Experiment gives K2MoO4 (C2/m) a formation enthalpy of -1498.7 kJ/mol (298 K). At the r2SCAN level, K2MoO4 (Fd-3m) shows a formation energy of -2.24 eV per atom. At the r2SCAN level, ScAl4P5 (Cmc21) shows a formation energy of -0.80 eV per atom.